Computed values

Task: estimate the r2SCAN + T-matrix and Boltzmann transport result for a substitutional K impurity at the Ga site in monoclinic Ga₂O₃ (octahedral Ga site, charge -2, no free-carrier scattering, 1e20 defects/cm³, averaged over directions) (remark: this method missed its lab check on dopants that give free carriers; the defect's scattering is probably a little low).
Answer: lattice thermal conductivity κ_L at 300 K for a boundary mean free path of 20 nm 5.11 W m-1 K-1, lattice thermal conductivity κ_L at 300 K for a boundary mean free path of 100 nm 7.82 W m-1 K-1 and lattice thermal conductivity κ_L at 300 K for a boundary mean free path of 1000 nm 11.6 W m-1 K-1